When a C4Mg3Ni(010) slab (Immm) (d_slab = 10.8 Å) is calculated with PBEsol, the average nearest-neighbor distance is 1.769 angstrom, the height difference between the highest and lowest nuclei in the film is 9.650 angstrom and the shortest interatomic distance is 1.288 angstrom.

When the (10-10) surface of HfN (P63/mmc) (10.8 Å film) is calculated with PBEsol, the average nearest-neighbor distance is 2.212 angstrom, the height difference between the highest and lowest nuclei in the film is 9.507 angstrom and the shortest interatomic distance is 2.167 angstrom.

We ran PBEsol on an atomically thin sheet of ordered Sn0.25Ge0.75Se and found that its average nearest-neighbor distance is 2.549 angstrom, its distance between the outermost atomic planes is 2.702 angstrom, its a-axis length is 8.031 angstrom, its unit-cell edge length b is 8.366 angstrom, its mean interatomic distance between germanium and its 5 nearest neighbouring atoms is 2.828 angstrom and its mean interatomic distance between tin and its 5 nearest neighbouring atoms is 2.866 angstrom.

When the (110) surface of CoNiAl2 (P4/mmm) (4.1 Å film) is calculated with PBE, the average nearest-neighbor distance is 2.473 angstrom, the height difference between the highest and lowest nuclei in the film is 2.184 angstrom and the shortest interatomic distance is 2.469 angstrom.

We ran PBEsol on a Nb5S2Se2(001) slab (C2/m) (d_slab = 13.8 Å) and found that its average nearest-neighbor distance is 2.528 angstrom, its height difference between the highest and lowest nuclei in the film is 11.82 angstrom and its shortest interatomic distance is 2.434 angstrom.

When an atomically thin sheet of tin monoxide (SnO) (Pmn2_1) (3L) is calculated with r2SCAN+rVV10, the average nearest-neighbor distance is 2.124 angstrom, the distance between the outermost atomic planes is 14.32 angstrom and the mean spacing of neighbouring layers is 5.829 angstrom.

When the (010) surface plane of tantala (Ta2O5) (Cmmm) (d_slab = 19.7 Å) is calculated with PBE, the average nearest-neighbor distance is 1.945 angstrom, the height difference between the highest and lowest nuclei in the film is 17.69 angstrom and the shortest interatomic distance is 1.893 angstrom.

When the (110) surface of RuRhGa2 (Fm-3m) (4.2 Å film) is calculated with PBEsol, the average nearest-neighbor distance is 2.584 angstrom, the height difference between the highest and lowest nuclei in the film is 2.317 angstrom and the shortest interatomic distance is 2.575 angstrom.

We ran PBEsol on an Al4Ni3(001) slab (C2/m) (d_slab = 13.6 Å) and found that its average nearest-neighbor distance is 2.379 angstrom, its height difference between the highest and lowest nuclei in the film is 11.92 angstrom and its shortest interatomic distance is 2.334 angstrom.

We ran r²SCAN on a BInP2(11-20) slab (R3m) (d_slab = 7.3 Å) and found that its average nearest-neighbor distance is 2.087 angstrom, its height difference between the highest and lowest nuclei in the film is 6.544 angstrom and its shortest interatomic distance is 1.920 angstrom.

We ran PBE on a ClI2Na3(11-20) slab (P-3m1) (d_slab = 4.4 Å) and found that its average nearest-neighbor distance is 2.841 angstrom, its height difference between the highest and lowest nuclei in the film is 2.826 angstrom and its shortest interatomic distance is 2.651 angstrom.

We ran r²SCAN on the (11-20) surface of rhombohedral LaAlO3 (R-3c) (10.7 Å film) and found that its average nearest-neighbor distance is 1.971 angstrom, its height difference between the highest and lowest nuclei in the film is 10.06 angstrom and its shortest interatomic distance is 1.806 angstrom.